{"formula": "YbRu3B2", "sg": "P6/mmm, #191", "xc": "r2SCAN meta-GGA", "mean Bader basin volume (Yb) [Å³]": 14.2, "mean Bader basin volume (Ru) [Å³]": 15.9, "mean Bader basin volume (B) [Å³]": 7.9}
{"formula": "Pd2N2F3", "sg": "C2/m, #12", "xc": "r2SCAN+rVV10", "mean Bader basin volume (Pd) [Å³]": 16.6, "mean Bader basin volume (N) [Å³]": 14.2, "mean Bader basin volume (F) [Å³]": 14.3}